triclinic C8H15ClN2O (P-1)
functional: r²SCAN+rVV10
nitrogen 2p occupation number per atom: 3.0
centre of gravity of the occupied N 2p states with respect to the top of the valence band: -6.08 eV
chlorine 3p occupation number per atom: 5.8
centre of gravity of the occupied Cl 3p states with respect to the top of the valence band: -0.33 eV

orthorhombic BaCoN (Pnma)
functional: DFT (r2SCAN)
barium 5p occupation number per atom: 6.0
centre of gravity of the occupied Ba 5p states with respect to the top of the valence band: -13.14 eV
cobalt 3d occupation number per atom: 7.6
centre of gravity of the occupied Co 3d states with respect to the top of the valence band: -1.83 eV
nitrogen 2p occupation number per atom: 4.5
centre of gravity of the occupied N 2p states with respect to the top of the valence band: -3.32 eV

Bi2ZnTiO6 (P4mm)
functional: r²SCAN+rVV10
bismuth 6s occupation number per atom: 1.8
centre of gravity of the occupied Bi 6s states with respect to the top of the valence band: -9.54 eV
bismuth 6p occupation number per atom: 1.4
centre of gravity of the occupied Bi 6p states with respect to the top of the valence band: -4.55 eV
zinc 3d occupation number per atom: 9.9
centre of gravity of the occupied Zn 3d states with respect to the top of the valence band: -4.85 eV

orthorhombic Pt3In2Sn (Cmcm)
functional: DFT (r2SCAN)
tin 5s occupation number per atom: 1.5
centroid of the occupied Sn 5s PDOS (E_F = 0): -7.68 eV
tin 5p occupation number per atom: 2.4
centroid of the occupied Sn 5p PDOS (E_F = 0): -3.84 eV

triclinic C6H18FeHgN4S5Sb2 (P-1)
functional: r²SCAN+rVV10
iron 3d occupation number per atom: 6.3
centre of gravity of the occupied Fe 3d states with respect to the top of the valence band: -2.96 eV
antimony 5s occupation number per atom: 1.8
centre of gravity of the occupied Sb 5s states with respect to the top of the valence band: -9.24 eV
antimony 5p occupation number per atom: 2.1
centre of gravity of the occupied Sb 5p states with respect to the top of the valence band: -3.97 eV

tetragonal BaSrSb (P4/nmm)
functional: r²SCAN+rVV10
barium 5p occupation number per atom: 6.0
centroid of the occupied Ba 5p PDOS (E_F = 0): -14.42 eV
antimony 5s occupation number per atom: 1.8
centroid of the occupied Sb 5s PDOS (E_F = 0): -8.92 eV
antimony 5p occupation number per atom: 4.9
centroid of the occupied Sb 5p PDOS (E_F = 0): -2.14 eV

rhombohedral CuAgGa2 (R3m)
functional: DFT (r2SCAN)
copper 3d occupation number per atom: 9.7
centroid of the occupied Cu 3d PDOS (E_F = 0): -3.51 eV
silver 4d occupation number per atom: 9.8
centroid of the occupied Ag 4d PDOS (E_F = 0): -5.45 eV
gallium 4s occupation number per atom: 1.3
centroid of the occupied Ga 4s PDOS (E_F = 0): -6.31 eV

ZnMn3O10 (P-1)
functional: r²SCAN+U+rVV10
zinc 3d occupation number per atom: 9.9
centre of gravity of the occupied Zn 3d states with respect to the top of the valence band: -4.79 eV
manganese 3d occupation number per atom: 4.8
centre of gravity of the occupied Mn 3d states with respect to the top of the valence band: -3.59 eV
oxygen 2p occupation number per atom: 4.6
centre of gravity of the occupied O 2p states with respect to the top of the valence band: -3.11 eV

Cu3Zn2Ga8 (P2/m)
functional: DFT (r2SCAN)
copper 3d occupation number per atom: 9.7
centroid of the occupied Cu 3d PDOS (E_F = 0): -3.81 eV
zinc 3d occupation number per atom: 9.9
centroid of the occupied Zn 3d PDOS (E_F = 0): -7.96 eV
gallium 4s occupation number per atom: 1.2
centroid of the occupied Ga 4s PDOS (E_F = 0): -6.39 eV

triclinic C7H7LaN2O8 (P-1)
functional: r²SCAN+rVV10
lanthanum 5d occupation number per atom: 1.1
centre of gravity of the occupied La 5d states with respect to the top of the valence band: -3.37 eV
lanthanum 4f occupation number per atom: 0.2
centre of gravity of the occupied La 4f states with respect to the top of the valence band: -2.13 eV
carbon 2p occupation number per atom: 2.3
centre of gravity of the occupied C 2p states with respect to the top of the valence band: -5.55 eV

orthorhombic Co4InAs3 (Imm2)
functional: DFT (r2SCAN)
cobalt 3d occupation number per atom: 8.0
centroid of the occupied Co 3d PDOS (E_F = 0): -1.89 eV
indium 5s occupation number per atom: 1.3
centroid of the occupied In 5s PDOS (E_F = 0): -5.78 eV
indium 5p occupation number per atom: 2.0
arsenic 4s occupation number per atom: 1.6

rhombohedral BaSrCa2Ag4 (R-3m)
functional: DFT (r2SCAN)
barium 5p occupation number per atom: 6.0
centroid of the occupied Ba 5p PDOS (E_F = 0): -13.94 eV
silver 4d occupation number per atom: 9.9
centroid of the occupied Ag 4d PDOS (E_F = 0): -4.92 eV

monoclinic TaNbCo2Sn2 (Pm)
functional: DFT (r2SCAN)
tantalum 5d occupation number per atom: 4.0
centre of gravity of the occupied Ta 5d states with respect to the top of the valence band: -1.88 eV
niobium 4d occupation number per atom: 4.3
centre of gravity of the occupied Nb 4d states with respect to the top of the valence band: -1.83 eV
cobalt 3d occupation number per atom: 8.0
centre of gravity of the occupied Co 3d states with respect to the top of the valence band: -1.42 eV

tetragonal BaPd2S3 (P4_12_12)
functional: DFT (r2SCAN)
barium 5p occupation number per atom: 6.0
centre of gravity of the occupied Ba 5p states with respect to the top of the valence band: -12.91 eV
palladium 4d occupation number per atom: 8.9
centre of gravity of the occupied Pd 4d states with respect to the top of the valence band: -2.69 eV
sulfur 3p occupation number per atom: 4.8
centre of gravity of the occupied S 3p states with respect to the top of the valence band: -2.85 eV

rhombohedral Au2Sb3 (R-3m)
functional: r²SCAN+rVV10
gold 5d occupation number per atom: 9.6
centroid of the occupied Au 5d PDOS (E_F = 0): -5.09 eV
antimony 5s occupation number per atom: 1.8
centroid of the occupied Sb 5s PDOS (E_F = 0): -9.22 eV
antimony 5p occupation number per atom: 3.3
centroid of the occupied Sb 5p PDOS (E_F = 0): -3.31 eV

tetragonal NiPdAg (P4/nmm)
functional: DFT (r2SCAN)
nickel 3d occupation number per atom: 8.8
centroid of the occupied Ni 3d PDOS (E_F = 0): -1.98 eV
palladium 4d occupation number per atom: 9.4
centroid of the occupied Pd 4d PDOS (E_F = 0): -2.66 eV
silver 4d occupation number per atom: 9.9
centroid of the occupied Ag 4d PDOS (E_F = 0): -4.62 eV

orthorhombic MgAu6In (Amm2)
functional: DFT (r2SCAN)
gold 5d occupation number per atom: 9.7
centroid of the occupied Au 5d PDOS (E_F = 0): -4.77 eV
indium 5s occupation number per atom: 1.3
centroid of the occupied In 5s PDOS (E_F = 0): -6.63 eV
indium 5p occupation number per atom: 2.6
centroid of the occupied In 5p PDOS (E_F = 0): -4.36 eV

ZnNiFe4O8 (R3m)
functional: r²SCAN+U
oxygen 2p occupation number per atom: 5.2
centre of gravity of the occupied O 2p states with respect to the top of the valence band: -3.32 eV

trigonal CsFeIrO6 (P312)
functional: r²SCAN+U
oxygen 2p occupation number per atom: 4.8
centroid of the occupied O 2p PDOS (E_F = 0): -3.11 eV

Cu4Au3Al (Immm)
functional: DFT (r2SCAN)
copper 3d occupation number per atom: 9.8
centroid of the occupied Cu 3d PDOS (E_F = 0): -2.76 eV
gold 5d occupation number per atom: 9.7
centroid of the occupied Au 5d PDOS (E_F = 0): -5.42 eV
aluminum 3p occupation number per atom: 2.5
centroid of the occupied Al 3p PDOS (E_F = 0): -4.73 eV

monoclinic CaSb2O4 (C2/m)
functional: r²SCAN+rVV10
antimony 5s occupation number per atom: 1.4
centre of gravity of the occupied Sb 5s states with respect to the top of the valence band: -6.19 eV
antimony 5p occupation number per atom: 1.6
centre of gravity of the occupied Sb 5p states with respect to the top of the valence band: -3.41 eV
oxygen 2p occupation number per atom: 5.1
centre of gravity of the occupied O 2p states with respect to the top of the valence band: -2.83 eV

tetragonal FeGe2O4 (P4_122)
functional: r²SCAN+U
oxygen 2p occupation number per atom: 5.0
centre of gravity of the occupied O 2p states with respect to the top of the valence band: -4.46 eV

tetragonal La5AsSe4 (I4/mmm)
functional: r²SCAN+rVV10
lanthanum 5d occupation number per atom: 2.1
lanthanum 4f occupation number per atom: 0.2
centroid of the occupied La 4f PDOS (E_F = 0): -2.27 eV
arsenic 4s occupation number per atom: 1.5
centroid of the occupied As 4s PDOS (E_F = 0): -10.58 eV
arsenic 4p occupation number per atom: 3.7

rhombohedral AgCu7F12 (R-3)
functional: r²SCAN+U
silver 4d occupation number per atom: 10
centroid of the occupied Ag 4d PDOS (E_F = 0): -2.95 eV
copper 3d occupation number per atom: 9.5
centroid of the occupied Cu 3d PDOS (E_F = 0): -3.46 eV
fluorine 2p occupation number per atom: 5.7
centroid of the occupied F 2p PDOS (E_F = 0): -6.10 eV

Rb2MnF6 (Fm-3m)
functional: r²SCAN+U
rubidium 4p occupation number per atom: 6.0
centre of gravity of the occupied Rb 4p states with respect to the top of the valence band: -6.53 eV
manganese 3d occupation number per atom: 4.6
centre of gravity of the occupied Mn 3d states with respect to the top of the valence band: -2.99 eV
fluorine 2p occupation number per atom: 5.6
centre of gravity of the occupied F 2p states with respect to the top of the valence band: -1.51 eV

cubic UNi2In (Fm-3m)
functional: DFT (r2SCAN)
indium 5s occupation number per atom: 1.1
centroid of the occupied In 5s PDOS (E_F = 0): -6.14 eV
indium 5p occupation number per atom: 2.1
centroid of the occupied In 5p PDOS (E_F = 0): -2.81 eV

Cs2HgI2Br2 (P21/m)
functional: r²SCAN+rVV10
bromine 4p occupation number per atom: 5.7
centre of gravity of the occupied Br 4p states with respect to the top of the valence band: -1.10 eV

Ag2MnGeSe4 (Pmn21)
functional: r²SCAN+rVV10
germanium 4p occupation number per atom: 2.2
selenium 4p occupation number per atom: 4.7
centre of gravity of the occupied Se 4p states with respect to the top of the valence band: -3.06 eV

monoclinic LiCuO2 (C2/m)
functional: DFT (r2SCAN)
copper 3d occupation number per atom: 9.0
centre of gravity of the occupied Cu 3d states with respect to the top of the valence band: -3.12 eV
oxygen 2p occupation number per atom: 5.1
centre of gravity of the occupied O 2p states with respect to the top of the valence band: -2.89 eV

Pd6AuBi2 (C2/m)
functional: DFT (r2SCAN)
palladium 4d occupation number per atom: 9.4
centroid of the occupied Pd 4d PDOS (E_F = 0): -2.57 eV
gold 5d occupation number per atom: 9.7
centroid of the occupied Au 5d PDOS (E_F = 0): -4.30 eV
bismuth 6s occupation number per atom: 1.8
centroid of the occupied Bi 6s PDOS (E_F = 0): -11.14 eV

orthorhombic Na3PaS4 (Cmmm)
functional: DFT (r2SCAN)
protactinium 6d occupation number per atom: 2.7
protactinium 5f occupation number per atom: 1.7
centre of gravity of the occupied Pa 5f states with respect to the top of the valence band: -0.98 eV
sulfur 3p occupation number per atom: 4.7
centre of gravity of the occupied S 3p states with respect to the top of the valence band: -1.42 eV

tetragonal Hf3Pt12Zn (P4/mmm)
functional: DFT (r2SCAN)
hafnium 5d occupation number per atom: 2.9
centroid of the occupied Hf 5d PDOS (E_F = 0): -3.92 eV
platinum 5d occupation number per atom: 9.0
centroid of the occupied Pt 5d PDOS (E_F = 0): -3.60 eV
zinc 3d occupation number per atom: 10
centroid of the occupied Zn 3d PDOS (E_F = 0): -7.04 eV